crystal	symmetry	system	method	result
cubic RuCu2Ti	F-43m	-	HSE06	formation energy per atom -0.13 eV atom⁻¹
rhombohedral Na2PbSnCl6	R3	-3% strain applied along the [0001] axis	r²SCAN	a 7.358 Å; cell length c 18.11 Å; ρ 3.430 g cm⁻³; mean nearest-neighbour distance 2.729 Å; min. Cl–1NN distance 2.702 Å; maximum first-shell bond length around chlorine 3.055 Å